| compound | space group | case | theory | result |
|---|---|---|---|---|
| intermetallic Rh2Co3 | P-6m2 | - | PBEsol | DOS within ~0.4 eV of EF 1.226 states/eV per atom; spin polarization near the Fermi level -15.62 %; max. atomic spin moment ms 1.739 Bohr magnetons |
| Sc3GeS2 | P-3m1 | - | HISS | DOS within ~0.4 eV of EF 0.266 states/eV per atom |
| intermetallic NbCo4Cu | F-43m | - | r²SCAN+rVV10 | DOS within ~0.4 eV of EF 0.966 states/eV per atom; spin polarization near the Fermi level -48.66 %; max. atomic spin moment ms 1.662 Bohr magnetons |
| platinum silicide (Pt2Si3) | P63/mmc | Bi_Si (6-fold site), 16.7% Bi doping | HSE12s | DOS within ~0.4 eV of EF 0.309 states/eV per atom |
| bct In | - | Hg_In, 1 in every 32 substituted | PBEsol | DOS within ~0.4 eV of EF 0.421 states/eV per atom |
| intermetallic Sr2Cu4GaSn3 | P-4m2 | Ga_Sn^0 (4-fold site), 30-site supercell | r²SCAN+SOC | DOS within ~0.4 eV of EF 0.406 states/eV per atom |
| titanium tungsten platinum silicide (TiWPt2Si4) | P4/mmm | - | vdW-DF-cx | DOS within ~0.4 eV of EF 0.484 states/eV per atom |
| Mo2SeTe3 | - | neutral Te vacancy (site 1 of 3) in a sheet, 36-atom cell | HSE12 | DOS within ~0.4 eV of EF 0.203 states/eV per atom |
| Au3Cu5 | Cmmm | - | PBEsol | DOS within ~0.4 eV of EF 0.280 states/eV per atom |
| cobalt tungsten silicide (Co2WSi2) | I4/mmm | - | HSE12s | DOS within ~0.4 eV of EF 0.373 states/eV per atom |
| intermetallic MgPd4Zn2Ga | P4/mmm | V_Pd^0, 32-site supercell | PBEsol | DOS within ~0.4 eV of EF 0.319 states/eV per atom |
| manganese gallium silicide (MnGaSi) | I4/mmm | O_i^0, 30-site supercell | r2SCAN | DOS within ~0.4 eV of EF 0.498 states/eV per atom |
| intermetallic AuCu14Zn | Amm2 | C_i^0, 48-site supercell | PBEsol | DOS within ~0.4 eV of EF 0.297 states/eV per atom |
| Ag2Cu2O3 | Fddd | N substituting for O (next to 4 Cu), 1 in 12 | BEEF-vdW | DOS within ~0.4 eV of EF 0.312 states/eV per atom; spin polarization near the Fermi level 5.64 %; M_tot per cell 2.593 Bohr magnetons; max. atomic spin moment ms 0.360 Bohr magnetons |
| palladium tantalum telluride (PdTa2Te6) | C2/m | Pd_Te^0 (site 3 of 3), 27-site supercell | r²SCAN+rVV10 | DOS within ~0.4 eV of EF 0.328 states/eV per atom |
| Pd3Ni3Sn2 | Pmmm | neutral Pd vacancy (next to 6 Ni, 2 Pd and 4 Sn), 32-atom cell | r2SCAN | DOS within ~0.4 eV of EF 0.683 states/eV per atom |
| Sr4AsP3F4 | Cm | - | optB88-vdW | DOS within ~0.4 eV of EF 0.159 states/eV per atom |
| magnesium iridium aluminum boride (Mg2Ir5AlB2) | P4/mbm | Pt_Ir (4-fold site), 1 in every 20 substituted | HSE06 | DOS within ~0.4 eV of EF 0.182 states/eV per atom |
| niobium telluride (Nb3Te2) | Fmmm | - | TM | DOS within ~0.4 eV of EF 0.567 states/eV per atom |
| intermetallic MnNi2Zn | P4/mmm | Ni_Mn^0, 32-site supercell | r²SCAN+rVV10 | DOS within ~0.4 eV of EF 0.388 states/eV per atom; spin polarization near the Fermi level -18.23 %; M_tot per cell 36.16 Bohr magnetons; max. atomic spin moment ms 3.791 Bohr magnetons |
| YRhBi2 | P4/nmm | neutral Y vacancy, 32-atom cell | PBEsol | DOS within ~0.4 eV of EF 0.642 states/eV per atom |
| ScPt2Si | Cmcm | - | MS1 | DOS within ~0.4 eV of EF 0.274 states/eV per atom |
| Si7C | Cm | B substituting for C (site 1 of 2), 16.7% B | MGGAC | DOS within ~0.4 eV of EF 0.087 states/eV per atom |
| scandium tantalum niobium carbide (Sc3TaNb2C6) | C2/m | - | r2SCAN | DOS within ~0.4 eV of EF 0.145 states/eV per atom |